Calculated properties

Formula	Space group	System	Functional	Remark	Result	experiment
potassium copper manganese sulfide (KCuMnS2)	I-4m2	(100) surface plane, t_film = 3.9 Å	MACE-MPA-0 (machine-learned potential)	-	E_surf 0.34 J m⁻²	-
cadmium aluminum tin oxide (CdAl2SnO6)	P-3m1	Va_O[0] (next to 1 Al), 30-atom host supercell	r²SCAN+D3(BJ)	-	average outward displacement of the defect's nearest neighbors 0.635 angstrom; maximum displacement of a host atom from its unrelaxed position 0.689 angstrom	-
Hf2Al3	Fdd2	(100) surface, 9.5 Å film	DFT (r2SCAN)	-	near-Fermi-level density of states (DOS, window half-width ≈ 0.2 eV) 0.644 states/eV per atom	-
sodium calcium lanthanum iodide (NaCaLaI6)	P312	-	DFT-PBE	without LO-TO splitting	highest phonon wavenumber at q = 0 (without LO–TO splitting) 151 1/cm	-
orthorhombic MnP	Pnma	-	DFT-PBE	-	lattice constant a 5.199 angstrom; cell parameter along the b axis 3.171 angstrom; cell length c 5.852 angstrom; crystal density 5.914 g cm⁻³; average distance from each atom to its closest neighbor 2.267 angstrom; smallest interatomic separation 2.267 angstrom	a = 5.91 Å (oP8, on the paper's own axes), density = 5.706 g/cm³ (X-ray)
N1 Nb2 Si1	Amm2	-	DFT-PBE	-	E_form -0.47 eV/atom	-
hafnium zirconium carbide (HfZrC2)	P4/mmm	(110) surface plane, t_film = 7.0 Å	PET-OMAD-S (machine-learned potential)	-	E_surf 1.87 J m⁻²	-
Al1 In3 N3 P1	Pm	Va_N[0] (site 1 of 3), 32-atom host supercell	DFT-PBEsol	-	average outward displacement of the defect's nearest neighbors 0.210 angstrom; maximum displacement of a host atom from its unrelaxed position 0.521 angstrom	-
tin nitride (Sn3N4)	I-43d	-	DFT-PBE	-	theoretical band gap 0.26 eV	Sn3N4 (γ, spinel, Fd-3m): band gap = 1.6 eV (direct, approximate)
scandium aluminum nitride (Sc2AlN3)	P2/m	Va_Sc[0] (site 3 of 3), 24-atom host supercell	DFT-PBE	doubtful: the moment doesn't fit the electron count, so bands are partly filled on this k-mesh	total magnetization of the cell 1.318 μ_B; highest spin magnetic moment among all atomic sites 0.313 μ_B	-
geikielite (MgTiO3)	R-3	-	GW (G₀W₀@PBEsol)	-	theoretical band gap 5.77 eV	band gap = 3.7 eV (298 K)
Be1 Cd1 Hg1 S4 Zn1	Cm	-	DFT (r2SCAN)	-	E_form -0.70 eV/atom	-
intermetallic Au2CuSn3	P-3m1	(10-10) surface plane, t_film = 7.4 Å	DFT (r2SCAN)	doubtful: it includes the strain energy of another functional's geometry	E_surf 0.74 J m⁻²	-
bismuth(III) selenide (Bi2Se3)	Pnma	(001) surface plane, t_film = 11.4 Å	HSE06@PBE	-	theoretical lowest direct bandgap 1.773 eV	bulk Bi2Se3 (tetradymite type, R-3m): band gap = 0.28 eV
RuCo2Ni2	R-3m	-	MACE-MPA-0 (machine-learned potential)	-	compression modulus 220 GPa	-
S3 Sb4 Te3	Cm	free-standing 2D crystal, 1L	DFT (r2SCAN)	doubtful	EA 4.84 eV	-